monochlorosilane in Cmc21, under an applied pressure of 1 GPa by HSE06+D3 -> average volume per atom 14.9 Å3/atom